Er3RhZn2 in P-3m1 | r2SCAN | London magnetic penetration depth of the defect-free crystal (r2SCAN plus any SOC correction): 60 nm | clean-limit coherence length (r2SCAN, with any SOC correction): 1411 nm | λ⟨ω²⟩ (r2SCAN, with any SOC correction): 65 meV² | ω_log: 10.2 meV
Sc5Ti3N8 in R-3m | r2SCAN | London magnetic penetration depth of the defect-free crystal (r2SCAN plus any SOC correction): 44 nm | clean-limit coherence length (r2SCAN, with any SOC correction): 1165 nm | λ⟨ω²⟩ (r2SCAN, with any SOC correction): 932 meV² | Allen-Dynes logarithmic average frequency ωln (r2SCAN, any SOC correction included): 42.2 meV
B3NbSc in Cmcm | r2SCAN | London magnetic penetration depth of the defect-free crystal (r2SCAN plus any SOC correction): 49 nm | clean-limit coherence length (r2SCAN, with any SOC correction): 5159 nm | electron–phonon coupling constant times mean square phonon energy: 989 meV² | Allen-Dynes logarithmic average frequency ωln (r2SCAN, any SOC correction included): 45.5 meV
GaNi2Y2 in Immm | r2SCAN | London magnetic penetration depth of the defect-free crystal (r2SCAN plus any SOC correction): 59 nm | clean-limit coherence length (r2SCAN, with any SOC correction): 2050 nm | λ⟨ω²⟩ (r2SCAN, with any SOC correction): 97 meV² | Allen-Dynes logarithmic average frequency ωln (r2SCAN, any SOC correction included): 14.1 meV
Br3La4P2 in P-3m1 | r2SCAN | London magnetic penetration depth of the defect-free crystal (r2SCAN plus any SOC correction): 94 nm | clean-limit coherence length (r2SCAN, with any SOC correction): 2088 nm | λ⟨ω²⟩ (r2SCAN, with any SOC correction): 98 meV² | Allen-Dynes logarithmic average frequency ωln (r2SCAN, any SOC correction included): 12.3 meV
HoRuSi2 in P2_1/m | r2SCAN | London magnetic penetration depth of the defect-free crystal (r2SCAN plus any SOC correction): 62 nm | clean-limit coherence length (r2SCAN, with any SOC correction): 773 nm | λ⟨ω²⟩ (r2SCAN, with any SOC correction): 278 meV² | Allen-Dynes logarithmic average frequency ωln (r2SCAN, any SOC correction included): 17.4 meV
Ca3In4La in R-3m | r2SCAN | London magnetic penetration depth of the defect-free crystal (r2SCAN plus any SOC correction): 56 nm | clean-limit coherence length (r2SCAN, with any SOC correction): 823 nm | λ⟨ω²⟩ (r2SCAN, with any SOC correction): 55 meV² | Allen-Dynes logarithmic average frequency ωln (r2SCAN, any SOC correction included): 7.5 meV
BaPd2In3 in Cmcm | r2SCAN | London magnetic penetration depth of the defect-free crystal (r2SCAN plus any SOC correction): 68 nm | clean-limit coherence length (r2SCAN, with any SOC correction): 576 nm | λ⟨ω²⟩ (r2SCAN, with any SOC correction): 59 meV² | Allen-Dynes logarithmic average frequency ωln (r2SCAN, any SOC correction included): 8.7 meV
C3Mo2Ti2 in C2/m | r2SCAN | London magnetic penetration depth of the defect-free crystal (r2SCAN plus any SOC correction): 57 nm | clean-limit coherence length (r2SCAN, with any SOC correction): 2547 nm | λ⟨ω²⟩ (r2SCAN, with any SOC correction): 716 meV² | Allen-Dynes logarithmic average frequency ωln (r2SCAN, any SOC correction included): 32.3 meV
Mg3NZn in Pm-3m | r2SCAN | London magnetic penetration depth of the defect-free crystal (r2SCAN plus any SOC correction): 50 nm | clean-limit coherence length (r2SCAN, with any SOC correction): 1526 nm | λ⟨ω²⟩ (r2SCAN, with any SOC correction): 440 meV² | ω_log: 26.2 meV
AlOTi3 in Cmcm | r2SCAN | London magnetic penetration depth of the defect-free crystal (r2SCAN plus any SOC correction): 77 nm | clean-limit coherence length (r2SCAN, with any SOC correction): 687 nm | λ⟨ω²⟩ (r2SCAN, with any SOC correction): 366 meV² | ω_log: 24.9 meV